First-principles data

r2SCAN + harmonic transition-state theory predicts that oxygen atom at a regular site near the amorphous Al$_{2}$O$_{3}$/amorphous InGaZnO$_{4}$ interface (0.4 Å into the amorphous Al2O3 from interface 2, total charge +1, reaction: O-H → H on another O, sought towards the channel's middle) (remark: one path at one site in one model; only H's modes are counted, with one too many at the saddle; no tunnelling; not checked against measurements) has a k$_{H}$/k$_{D}$ for the reverse reaction at 125 °C of 2.6 and a k$_{H}$/k$_{D}$ for the reverse reaction at 400 °C of 1.7.

r2SCAN + harmonic transition-state theory predicts that a threefold-coordinated Ge atom with one dangling bond and three O neighbours, near the interface between GeO$_{2}$ and Ge(001) (3.7 Å into the amorphous GeO2 from interface 2, total charge 0, reaction: Ge-H + H′2 → Ge-H′ + HH′) (remark: one path at one site in one model; the products have a lower arrangement; only H's modes are counted; no tunnelling; not checked against measurements) has a k$_{H}$/k$_{D}$ for the reverse reaction at 125 °C of 2.4 and a k$_{H}$/k$_{D}$ for the reverse reaction at 400 °C of 2.2.

r2SCAN + harmonic transition-state theory gives a Si dangling bond bonded to two C atoms and one N atom near the interface between nitrided SiO$_2$ and 4H-SiC(11-20) (0.6 Å into the 4H-SiC from interface 2, total charge +1, reaction: Si-H + H on an anion → bare Si + H2) (remark: one path at one site in one model; only H's modes are counted; no tunnelling; the same calculation in HSE06 missed its lab check) a k$_{H}$/k$_{D}$ for the reverse reaction at 125 °C of 2.1 and a k$_{H}$/k$_{D}$ for the reverse reaction at 400 °C of 2.0.

r2SCAN + harmonic transition-state theory predicts that an N(Si)2 dangling-bond defect near the Si(001)/Si$_{3}$N$_{4}$ interface (4.4 Å into the amorphous Si3N4 from interface 1, total charge 0, reaction: N• + H2 → N-H + H) (remark: one path at one site in one model; the products have a lower arrangement; only H's modes are counted; no tunnelling; not checked against measurements) has a k$_{H}$/k$_{D}$ for the reverse reaction at 125 °C of 2.3 and a k$_{H}$/k$_{D}$ for the reverse reaction at 400 °C of 1.8.